{"formula": "Mg3Cd3SeTe5", "sg": "P3m1", "case": "neutral missing cadmium atom (VCd) (site 2 of 3), 36 atoms/cell", "xc": "DFT (PBE)", "mean outward shift of the defect site's first shell of neighbours [Å]": -0.249, "largest shift of a host atom [Å]": 0.263}
{"formula": "CdZn5S3Se3", "sg": "P3m1", "case": "neutral missing zinc atom (VZn) (site 3 of 5), 36 atoms/cell", "xc": "DFT (r2SCAN)", "mean outward shift of the defect site's first shell of neighbours [Å]": 0.059, "largest shift of a host atom [Å]": 0.099}
{"formula": "Si3CGe2", "sg": "I-4m2", "case": "neutral missing carbon atom (VC), 30 atoms/cell", "xc": "DFT (PBEsol)", "mean outward shift of the defect site's first shell of neighbours [Å]": -0.013, "largest shift of a host atom [Å]": 0.249}
{"formula": "AgCuAl", "sg": "P3m1", "case": "neutral antisite silver on the aluminum sublattice (AgAl), 27 atoms/cell", "xc": "DFT (PBEsol)", "mean outward shift of the defect site's first shell of neighbours [Å]": 0.022, "largest shift of a host atom [Å]": 0.086}
{"formula": "MoVS3Se", "sg": "P3m1", "case": "neutral missing sulfur atom (Va_{S}) (site 3 of 3), 24 atoms/cell", "xc": "PBE+D3(BJ)", "mean outward shift of the defect site's first shell of neighbours [Å]": -0.022, "largest shift of a host atom [Å]": 0.033}
{"formula": "Ti4CdAlC2", "sg": "P-6m2", "case": "neutral missing cadmium atom (VCd), 32 atoms/cell", "xc": "DFT (PBEsol)", "mean outward shift of the defect site's first shell of neighbours [Å]": 0.004, "largest shift of a host atom [Å]": 0.029}
{"formula": "MgZnO2", "sg": "P3m1", "case": "neutral missing magnesium atom (VMg), +2% biaxial strain in the (0001) plane, 36-atom supercell", "xc": "DFT (PBEsol)", "mean outward shift of the defect site's first shell of neighbours [Å]": 0.273, "largest shift of a host atom [Å]": 0.438}
{"formula": "Cd3HgZn2Se6", "sg": "P3m1", "case": "neutral missing cadmium atom (VCd) (site 3 of 3), 36 atoms/cell", "xc": "DFT (PBE)", "mean outward shift of the defect site's first shell of neighbours [Å]": -0.198, "largest shift of a host atom [Å]": 0.230}